DFT results

SnMgSc6 in P4/mmm by r2SCAN => fractional change in magnetic moment per fractional change in volume 0.45, bulk modulus B 60.1 GPa
CrCa2SbO6 in P21/m by r2SCAN+U => magnitude of the spin contribution to the chromium magnetic moment in the presence of SOC 2.42 Bohr magnetons
Nb3MnIr4 in Pmma by r2SCAN => magnetic moment per atom 0.00 Bohr magnetons per atom
Nb3VTe8 in P-6m2 by r2SCAN+rVV10 => magnitude of the spin contribution to the niobium magnetic moment in the presence of SOC 0.52 Bohr magnetons, magnitude of the spin contribution to the vanadium magnetic moment in the presence of SOC 1.39 Bohr magnetons, total spin magnetization with SOC 3.35 μB per formula unit
PtMoTa6 in I4/mmm by r2SCAN => ρλ figure of merit along the worst transport axis 19.7 ×10⁻¹⁶ Ω m²
Eu2GeRuO8 in P1 by r2SCAN => μ_0M_s 1.08 T
ordered Ba0.5Sr0.5Ge in Pmc21 by r2SCAN => absorption cross section per unit volume of a small sphere in water from 400 to 700 nm 11 μm²/μm³, absorption cross section per unit volume of a small sphere in water from 700 to 1350 nm 4.3 μm²/μm³
FrCmTe2 in P63/mmc by r2SCAN+rVV10 shifted to the HSE06 gap => ordinary index no at 589 nm (E ⊥ c) 3.04, refractive index along the c axis at 589 nm 2.75
Pt3Ca2O8 in R-3m by r2SCAN => Pt 5d PDOS per atom integrated over occupied states 7.6, Pt 5d-band center vs. VBM (occupied states) -4.02 eV, O 2p PDOS per atom integrated over occupied states 5.0, O 2p-band center vs. VBM (occupied states) -3.94 eV
BiSr4NTe in I4mm by r2SCAN+rVV10 => B/G 1.69, P-wave velocity VP 3.76 km/s, transverse sound velocity 2.16 km/s, average sound velocity 2.40 km/s, TD 226 K, minimum lattice thermal conductivity 0.45 W m⁻¹ K⁻¹
IrRhHfY in F-43m by r2SCAN => bare plasma frequency ωpl 5.84 eV, √⟨v_F²⟩ 6.28 ×10⁵ m/s, product of electrical resistivity ρ and carrier mean free path λ 9.77 ×10⁻¹⁶ Ω m²
RhMnLi3O6 in C2 by r2SCAN+U => average Bader charge of Li 0.91 e, average Bader charge of Mn 1.99 e, average Bader charge of Rh 1.78 e, average Bader charge of O -1.08 e
ThSe3 in P21/m by r2SCAN+rVV10 => calculated logarithmic volume derivative of the minimum direct bandgap 4.91 eV, bulk modulus B 28.6 GPa
Sn6Nb6Sc in P6/mmm by r2SCAN => reflectance at a wavelength of 450 nm 46 %, reflectance at a wavelength of 550 nm 48 %, reflectance at a wavelength of 633 nm 52 %, reflectance at a wavelength of 650 nm 52 %
(CH3NH3)2AgRuCl6 in P-1 by HSE06 => largest magnitude of the magnetisation integrated over one Ru-centred atomic sphere 0.76 Bohr magnetons
Hf4SrTe8 in C2/m by r2SCAN+rVV10 => D(EF) with spin-orbit interaction 0.38 per eV per atom
SrIrAuGa2 in P4/nmm, 193Ir Mössbauer spectrum by r2SCAN => chemical isomer shift of Ir relative to iridium metal 0.83 mm/s
TlPd5P in P4/mmm by r2SCAN => thallium electric field gradient (Vzz) 2.30 ×10²¹ V/m², asymmetry parameter of the electric field gradient at Tl 0.00, phosphorus electric field gradient (Vzz) -0.07 ×10²¹ V/m², asymmetry parameter of the electric field gradient at P 0.00
Pt4NiLa2Si3 in P-4m2 by r2SCAN => magnitude of the spin contribution to the nickel magnetic moment in the presence of SOC 0.40 Bohr magnetons, total spin magnetization with SOC 0.56 μB per formula unit
PaInCd2O6 in R3 by r2SCAN => energy above the convex hull 52 meV atom⁻¹, atomisation energy per atom 5.09 eV/atom, calculated density 7.96 g/cc, formation energy per atom including spin-orbit coupling -2.302 eV/atom
Al2AuMo in P4/mmm by r2SCAN => largest magnetic moment from the spin density integrated over an atomic sphere 0.63 Bohr magnetons
LiCrAs2O7 in C2 by r2SCAN+U shifted to the HSE06 gap => absorption threshold for vertical transitions at α = 1 μm⁻¹ 4.98 eV, calculated absorption onset relative to the band gap 0.22 eV, absorption threshold for vertical transitions at α = 10 μm⁻¹ 6.10 eV, 589 nm absorption coefficient due to k-conserving transitions 0.00 per μm, ideal solar cell efficiency for a 0.5 μm thick absorber with direct absorption only 0.0 %
ScCaSb in P4/nmm, 121Sb Mössbauer spectrum by r2SCAN+rVV10 => antimony isomer shift referenced to InSb 1.86 mm/s, nuclear quadrupole coupling constant of antimony -1.86 mm/s, antimony electric field gradient (Vzz) 4.24 ×10²¹ V/m², asymmetry parameter of the electric field gradient at Sb 0.28
Co2Fe in P4/mmm by r2SCAN => Fe magnetic moment 3.02 Bohr magnetons